| crystal | space group | functional | result |
|---|---|---|---|
| K₃V₂MoO₈ | P3̄m1, no. 164 | r2SCAN+U | K 3p PDOS per atom integrated over occupied states 6.0; normalized first moment of the occupied K 3p projected density of states about the VBM -12.86 eV; V 3d PDOS per atom integrated over occupied states 3.0; normalized first moment of the occupied V 3d projected density of states about the VBM -4.44 eV; Mo 4d PDOS per atom integrated over occupied states 4.0; normalized first moment of the occupied Mo 4d projected density of states about the VBM -3.01 eV |
| K₂MgPt₂O₆ | C2/m, no. 12 | r2SCAN meta-GGA | K 3p PDOS per atom integrated over occupied states 5.9; normalized first moment of the occupied K 3p projected density of states about the VBM -12.95 eV; Pt 5d PDOS per atom integrated over occupied states 7.7; normalized first moment of the occupied Pt 5d projected density of states about the VBM -3.34 eV; O 2p PDOS per atom integrated over occupied states 5.0; normalized first moment of the occupied O 2p projected density of states about the VBM -3.20 eV |
| Ba2SrNp3N8 | R3m | r2SCAN meta-GGA | Ba 5p PDOS per atom integrated over occupied states 5.9; normalized first moment of the occupied Ba 5p projected density of states about the VBM -12.08 eV; Np 6d PDOS per atom integrated over occupied states 2.0; normalized first moment of the occupied Np 6d projected density of states about the VBM -2.77 eV; Np 5f PDOS per atom integrated over occupied states 3.8; normalized first moment of the occupied Np 5f projected density of states about the VBM -1.17 eV |
| LaTe₃ (lanthanum tritelluride) | Cmcm, no. 63 | r2SCAN+rVV10 | La 5d PDOS per atom integrated over occupied states 2.0; La 4f PDOS per atom integrated over occupied states 0.2; occupied La 4f band center relative to the Fermi level -1.41 eV; Te 5s PDOS per atom integrated over occupied states 1.8; occupied Te 5s band center relative to the Fermi level -10.87 eV; Te 5p PDOS per atom integrated over occupied states 4.2 |
| CoMnTe | F-43m | r2SCAN meta-GGA | Co 3d PDOS per atom integrated over occupied states 8.1; occupied Co 3d band center relative to the Fermi level -1.65 eV; Mn 3d PDOS per atom integrated over occupied states 5.6; occupied Mn 3d band center relative to the Fermi level -2.79 eV; Te 5s PDOS per atom integrated over occupied states 1.7; occupied Te 5s band center relative to the Fermi level -13.05 eV |
| C₁₂H₁₀N₂O₄S | P1̄, no. 2 | r2SCAN+rVV10 | N 2p PDOS per atom integrated over occupied states 2.9; normalized first moment of the occupied N 2p projected density of states about the VBM -6.50 eV; S 3p PDOS per atom integrated over occupied states 1.6; normalized first moment of the occupied S 3p projected density of states about the VBM -7.65 eV |
| MoRh2Pt4 | C2/m | r2SCAN meta-GGA | Mo 4d PDOS per atom integrated over occupied states 5.0; occupied Mo 4d band center relative to the Fermi level -3.39 eV; Rh 4d PDOS per atom integrated over occupied states 8.2; occupied Rh 4d band center relative to the Fermi level -3.00 eV; Pt 5d PDOS per atom integrated over occupied states 8.9; occupied Pt 5d band center relative to the Fermi level -3.80 eV |
| Nb6MoRu | Pm-3 | r2SCAN meta-GGA | Nb 4d PDOS per atom integrated over occupied states 4.2; occupied Nb 4d band center relative to the Fermi level -1.98 eV; Mo 4d PDOS per atom integrated over occupied states 5.2; occupied Mo 4d band center relative to the Fermi level -1.87 eV; Ru 4d PDOS per atom integrated over occupied states 7.2; occupied Ru 4d band center relative to the Fermi level -2.45 eV |